When HfTi3O8 [C2/m] (-0.75% uniaxial strain along [001]) is calculated with r2SCAN meta-GGA, the directionally averaged hole effective mass (harmonic mean) is 2.458 m_e, the energy relative to the unstrained structure is 0.290 meV per atom and the uniaxial stress (+ tensile, − compressive) is -1.143 GPa.